DFT results

We ran GGA-PBE on the (100) facet of monoclinic Fe<sub>2</sub>InSb (P2<sub>1</sub>, #4) (10.0 Å film) and found that its magnetic moment per atom is 1.1 μ_B/atom.

When a thin (0001)-oriented layer of Fe<sub>3</sub>Co<sub>2</sub> (about 8 Å thick ({111} on the underlying cubic axes), with Pd for the outermost Co) is calculated with LDA, the magnetic moment per atom is 2.0 μ_B/atom.

We ran LDA on the (001) surface of Co5Ni (P2/m) (12.0 Å film) and found that its magnetic moment per atom is 1.4 μ_B/atom.

We ran GGA-PBEsol on FeCo2Pd2 (C2/m) and found that its magnetic moment per atom is 1.4 μ_B/atom.

We ran GGA-PBE on beta-MnO<sub>2</sub> (remark: not the ground state) and found that its magnetic moment per atom is 1.0 μ_B/atom.

We ran LDA+U on beta-CsCrCl<sub>3</sub> (remark: not the ground state) and found that its magnetic moment per atom is 0.8 μ_B/atom.

We ran GGA-PBEsol on the (010) surface of CoFe (Cmmm) (16.0 Å film) and found that its magnetic moment per atom is 2.2 μ_B/atom.

When the (101) facet of tetragonal CsFe<sub>2</sub>As<sub>2</sub> (I4/mmm, #139) (10.8 Å film) is calculated with GGA-PBEsol, the magnetic moment per atom is 0.5 μ_B/atom.

We ran r²SCAN on a two-dimensional (2D) nanosheet of orthorhombic TbLaTe<sub>6</sub> (Amm2, #38) (1 layer) (remark: not the ground state) and found that its magnetic moment per atom is 0.7 μ_B/atom.

When the (111) facet of L12 PtNi<sub>3</sub> (10.6 Å film) is calculated with PW91, the magnetic moment per atom is 0.7 μ_B/atom.

When a sheet of 1T-VTe2 (P-3m1) (4 layers) is calculated with LDA, the magnetic moment per atom is 0.2 μ_B/atom.

We ran WC on a thin (010)-oriented layer of FeSb<sub>2</sub> (about 10 Å thick, with Sn for the outermost Sb) and found that its magnetic moment per atom is 0.5 μ_B/atom.

When the (10-10) facet of hexagonal MnBi (P6<sub>3</sub>/mmc, #194) (14.6 Å film) is calculated with r²SCAN, the magnetic moment per atom is 1.8 μ_B/atom.

We ran optB88-vdW on weberite Na<sub>2</sub>NiGaF<sub>7</sub> (remark: not the ground state) and found that its magnetic moment per atom is 0.2 μ_B/atom.

When tetragonal MnAuIn<sub>4</sub> (I422, #97) is calculated with GGA-PBEsol, the magnetic moment per atom is 0.6 μ_B/atom.

When a (100) film of FeCoNi (about 12 Å thick ({0001} on the underlying hexagonal axes)) is calculated with LDA, the magnetic moment per atom is 1.2 μ_B/atom.